Simulation summary

Zn(Me-amd)(C2H5) adsorbed on Ni(111), Me-amd: N,N'-dimethylacetamidinate | rev-vdW-DF2 (remark: this method missed its lab check on binding energies; some starts fell apart, so it may be short-lived) | ΔG_ads (harmonic approximation, 200 °C, 10 Pa): -0.89 eV | ΔG_ads (harmonic approximation, 300 °C, 10 Pa): -0.55 eV | ΔG_ads (harmonic approximation, 400 °C, 10 Pa): -0.21 eV
boron-doped wurtzite GaN (4.17% of cation sites), (0001) thin film, in-plane biaxial strain -1%, one Ga₄₆B₂N₄₈ quasirandom supercell, homogeneous ferroelectric switching along the path through the planar h-BN-like configuration | r2SCAN meta-GGA | ½ΔP on switching, c-axis component: 139.8 μC/cm2
gallium nitride (P6₃mc), (0001) intrinsic stacking fault with ...ABABCACA... stacking, 3% out-of-plane compression, with work against the resulting constant stress counted in the energy, periodic array with 50 Å spacing | r2SCAN meta-GGA (remark: not checked against measurements) | calculated narrowing of the energy gap Eg: 0.072 eV | valence band maximum relative to that of the perfect crystal: 0.019 eV | conduction-band-edge shift with respect to the defect-free crystal, ΔE_CBM: -0.053 eV
clean a-InGaZnO₄ slab, surface Zn atom (bonded to 3 O, and to N of the adsorbate; 1.5 Å below the adsorbate-free surface's top heavy atom) beside intact adsorbed SiH3(NMe2), adsorbed at an areal density of 0.86/nm² | PBEsol ΔSCF on r²SCAN+rVV10 geometries (remark: its lab check passed, but had no case like this; one small patch, and a learned potential made the glass; its calibration, in a metal, may not carry over; at best metastable, as a reacted form is lower) | Zn 2p3/2 core-electron binding energy (CEBE) from the adsorbate-free substrate's vacuum level on a scale anchored to one measured line: 1027.18 eV
reaction of an adsorbed hydrogen atom with TiBr₂* to produce surface-bound TiBr and HBr species on the Si-terminated C49-TiSi₂(021) facet (unit cell with a < c < b) | RPBE//rev-vdW-DF2 | reaction barrier referenced to the separately adsorbed reactants: 1.32 eV
H-covered Si(001)-2×1, reaction H* + H* → H2(g) (recombinative desorption) at the two atoms of one dimer (Si-H and C-H), 2.36 nm² cell | ωB97M-V//r²SCAN+rVV10 (remark: not checked against measurements) | ΔE to the non-interacting products (reaction energy): 2.45 eV | energy of reaction to the adsorbed products (desorption not included): 2.39 eV | E_des of the gaseous product: 0.05 eV
Sn adatom on free-standing monolayer 2H-MoTe₂ | HSE06 hybrid DFT | thermodynamically stable charge state with the Fermi level at mid-gap: 0.00 e | upper limit of the stable charge-state range: 1 e | most negative stable charge state: 0.00 e
step in which adsorbed N₂H₄ and adsorbed O react to give adsorbed NH₂NH and adsorbed OH on Mo(110) | optB88-vdW//rev-vdW-DF2 (remark: not checked against measurements) | energy change of the surface reaction, each species adsorbed on its own: -0.13 eV
CFCOH(ads) on Ru(0001) | rev-vdW-DF2 (remark: this method missed its lab check) | adsorption energy E_ads (negative = bound): -4.44 eV | ΔEf [H₂O(g)/CH₄(g)/HF(g)/H₂(g) reference]: 2.70 eV
amorphous In-Zn oxide (In:Zn = 1:1), Zn atom (with a share of the trapped electrons; neighbours O at 2.02, 2.02 and 2.05 Å; nearest metal In at 2.71 Å; 1.7 Å from the defect) at an O vacancy (charge 0; the missing O was bonded to 2 In and 3 Zn; nearest metals Zn at 1.7 Å, In at 2.0 Å, Zn at 2.2 Å, Zn at 2.6 Å and In at 2.6 Å) | r2SCAN meta-GGA (remark: such values missed their lab check; a learned potential made the glass) | C_Q (e²qQ/h) of ⁶⁷Zn: 14.3 MHz | EFG asymmetry parameter η: 0.71
bare W(110) surface, reaction Hf(NEtMe)4 → Hf(NEtMe)3* + NEtMe* (Hf(NEtMe)4 = tetrakis(ethylmethylamido)hafnium) at a full inhibitor layer of butylphosphonic acid (bound by BuPO3H2 → PC4H10O3* + ½ H2; 5.4 per nm²), in-plane cell area 1.48 nm², pressure of the gas 10 Pa | transition-state theory on optB88-vdW//r²SCAN+rVV10 (remark: not checked against measurements; a surface atom is drawn up, over an unknown barrier; from a constrained structure, not a true saddle; its electronic state is in doubt; the inhibitors move aside, over an unknown barrier; the top may be a constrained point on the way into the layer; with estimated vibrations) | log10[k(250 °C)/s⁻¹] for the adsorbed precursor state reacting: -79.7
scission of surface-bound SiHCH₂CHCH₂ into surface-bound CH₂CHCH₂ and SiH on the Ni/Si termination of NiSi(111) | harmonic transition-state theory on r²SCAN+rVV10//rev-vdW-DF2 (remark: the same calculation in rev-vdW-DF2 missed its lab check on barriers; the surface itself rearranges) | 200 °C forward rate constant, log10(k/s⁻¹): 3.6 | 300 °C forward rate constant, log10(k/s⁻¹): 5.4 | 400 °C forward rate constant, log10(k/s⁻¹): 6.7
Ti(CH3CH(CH3)O)2N adsorbed on N/Ti-terminated TiN(100) | r²SCAN+rVV10//rev-vdW-DF2 (remark: the same calculation in rev-vdW-DF2 missed its lab check) | formation energy E_f with respect to solid titanium and gaseous CH₄, H₂O, NH₃ and H₂: 0.12 eV
an isolated pair of neutral B and Sn atoms, lowest electronic state found, head-on collision, by centre-of-mass energy | scalar-relativistic r²SCAN (remark: not checked against measurements) | closest-approach distance at 1000 eV: 0.3989 angstrom | closest-approach distance at 3000 eV: 0.2527 angstrom
a-In–Ga–Zn–O with cation ratio In:Ga:Zn = 1:1:4, O atom (bonded to 4 Zn at 1.98 to 2.14 Å), defect-free quenched configuration #3 | LAK on r²SCAN geometries (remark: such values missed their lab check; a learned potential made the glass) | electric quadrupole coupling constant C_Q of the O-17 nucleus: -3.35 MHz
the gas-phase ligand exchange SiCl4 + SiH(CH3)3 → SiHCl3 + SiCl(CH3)3 | PW6B95-D3(BJ)//ωB97X-D3(BJ) (remark: not checked against measurements) | enthalpic barrier at 298 K from infinitely separated reactants along the singlet reaction path: 156.0 kJ mol⁻¹